Pr4Si3S12 (R3c): theory against experiment

Density
- calculated, r2SCAN: 3.98 g/cm³
- expt.: 4.21 g/cm³ (rhombohedral, calculated from X-ray cell)